harmonic transition-state theory on r2SCAN+rVV10//rev-vdW-DF2 gives the reaction CH2CCH2* → CH2CCH* + H* on Ir(211) (remark: the same calculation in rev-vdW-DF2 missed its lab check on barriers) a log10(k_f/s⁻¹) at 200 °C of 9.5, a log10(k_f/s⁻¹) at 300 °C of 10.1, a log10(k_f/s⁻¹) at 400 °C of 10.5, a log10 of the site-normalized backward rate constant in s⁻¹ at unit coverages, 300 °C of 3.1 and a log10 of the reaction probability per gas-surface collision at 300 °C of 0.0.

harmonic transition-state theory on r2SCAN+rVV10//rev-vdW-DF2 gives CH3N(C)CH3(a) → CH3N(C)CH2(a) + H(a) on CoAl(110)-Al/Co (remark: the same calculation in rev-vdW-DF2 missed its lab check on barriers; the slab's lower magnetic state isn't used) a log10(k_f/s⁻¹) at 200 °C of -0.1, a log10(k_f/s⁻¹) at 300 °C of 2.2, a log10(k_f/s⁻¹) at 400 °C of 3.8 and a log10 of the site-normalized backward rate constant in s⁻¹ at unit coverages, 300 °C of 3.4.

harmonic transition-state theory on rev-vdW-DF2 gives the reaction CH2* → CH* + H* on Al/Sc-terminated Al3Sc(111) (remark: this method missed its lab check on barriers) a log10(k_f/s⁻¹) at 200 °C of 1.1, a log10(k_f/s⁻¹) at 300 °C of 3.2, a log10(k_f/s⁻¹) at 400 °C of 4.7 and a log10 of the site-normalized backward rate constant in s⁻¹ at unit coverages, 300 °C of 6.1.

harmonic transition-state theory on RPBE//rev-vdW-DF2 predicts that the reaction Zn(C2H5)(hfac)* → Zn(hfac)* + C2H5* on Rh(111) (hfac: hexafluoroacetylacetonate) (remark: the reactant is unbound in this method, so this means little) has a log10(k_f/s⁻¹) at 200 °C of 11.4, a log10(k_f/s⁻¹) at 300 °C of 11.6 and a log10(k_f/s⁻¹) at 400 °C of 11.7.

harmonic transition-state theory on optB88-vdW//rev-vdW-DF2 predicts that the step from cyclo[CH(O)CH2CH2CHCHCH]* and O* (initial state) to cyclo[CH(O)CH2CHCHCHCH]* and OH* (final state) on the Mo(110) facet (remark: the same calculation in rev-vdW-DF2 missed its lab check on barriers) has a log10 of the forward reaction rate per site in s⁻¹ at unit coverages and 200 °C of -2.0, a log10 of the forward reaction rate per site in s⁻¹ at unit coverages and 300 °C of 0.6, a log10 of the forward reaction rate per site in s⁻¹ at unit coverages and 400 °C of 2.4 and a log10 of the site-normalized backward rate constant in s⁻¹ at unit coverages, 300 °C of 5.4.

harmonic transition-state theory on rev-vdW-DF2 gives the surface reaction cyclo[CH(SiCl3)CHCHCHCH](ads) → Cp(ads) + SiCl3(ads) on Si-terminated PtSi(011) in the b < a < c setting (remark: this method missed its lab check on barriers; only an estimate, as no saddle converged) a log10(k_f/s⁻¹) at 200 °C of -9.1, a log10(k_f/s⁻¹) at 300 °C of -5.2, a log10(k_f/s⁻¹) at 400 °C of -2.5, a log10 of the site-normalized backward rate constant in s⁻¹ at unit coverages, 300 °C of -6.0 and a log10 of the reaction probability per gas-surface collision at 300 °C of -6.1.

harmonic transition-state theory on rev-vdW-DF2 predicts that the reaction AlH3(N(CH3)3)* → AlH3* + N(CH3)3* on Al-terminated RuAl(100) precovered with 1.9 tmm per nm² (1.07 nm² cell, tmm: trimethylenemethane) (remark: this method missed its lab check on clean surfaces' barriers; no saddle was found on the path; may be too fast, as any rise to the separated fragments isn't counted) has a log10(k_f/s⁻¹) at 200 °C of 5.6, a log10(k_f/s⁻¹) at 300 °C of 7.3, a log10(k_f/s⁻¹) at 400 °C of 8.5 and a log10 of the reactive uptake coefficient at 300 °C, excluding site blocking by the layer of 0.0.

harmonic transition-state theory on optB88-vdW//rev-vdW-DF2 gives CH3C(C)CCH2(a) → CH3C(C)CCH(a) + H(a) on the Ru(0001) facet (remark: the same calculation in rev-vdW-DF2 missed its lab check on barriers) a log10(k_f/s⁻¹) at 200 °C of 9.3, a log10(k_f/s⁻¹) at 300 °C of 10.0, a log10(k_f/s⁻¹) at 400 °C of 10.5 and a log10 of the site-normalized backward rate constant in s⁻¹ at unit coverages, 300 °C of 7.0.

harmonic transition-state theory on r2SCAN+rVV10//rev-vdW-DF2 gives the reaction iPr-amd* → CH3CH(CH2)NC(CH3)NCH(CH3)CH3* + H* on Co/Si-terminated CoSi(100) (iPr-amd: N,N'-diisopropylacetamidinate) (remark: the same calculation in rev-vdW-DF2 missed its lab check on barriers; the slab's lower magnetic state isn't used) a log10(k_f/s⁻¹) at 200 °C of 7.7, a log10(k_f/s⁻¹) at 300 °C of 8.4, a log10(k_f/s⁻¹) at 400 °C of 9.0 and a log10 of the site-normalized backward rate constant in s⁻¹ at unit coverages, 300 °C of 7.8.

harmonic transition-state theory on RPBE//rev-vdW-DF2 predicts that CH3C(ads) → CH2C(ads) + H(ads) on Al-terminated Al3Ti(110) has a log10(k_f/s⁻¹) at 200 °C of 4.9, a log10(k_f/s⁻¹) at 300 °C of 6.2, a log10(k_f/s⁻¹) at 400 °C of 7.2 and a log10 of the site-normalized backward rate constant in s⁻¹ at unit coverages, 300 °C of 9.4.

harmonic transition-state theory on RPBE//rev-vdW-DF2 predicts that splitting of chemisorbed SiFI into adsorbed SiI and a fluorine adatom on Si-terminated WSi2(112) with the tetragonal structure has a log10(k_f/s⁻¹) at 200 °C of 4.8, a log10(k_f/s⁻¹) at 300 °C of 6.2, a log10(k_f/s⁻¹) at 400 °C of 7.2 and a log10 of the site-normalized backward rate constant in s⁻¹ at unit coverages, 300 °C of 2.7.

harmonic transition-state theory on RPBE//rev-vdW-DF2 predicts that the elementary step *Al(N(CH3)2)(Me-amd) → *Al(Me-amd) + *N(CH3)2 over Al/Rh-terminated RhAl(110) (Me-amd: N,N'-dimethylacetamidinate) has a log10(k_f/s⁻¹) at 200 °C of 4.1, a log10(k_f/s⁻¹) at 300 °C of 5.7, a log10(k_f/s⁻¹) at 400 °C of 6.8 and a log10 of the site-normalized backward rate constant in s⁻¹ at unit coverages, 300 °C of 7.5.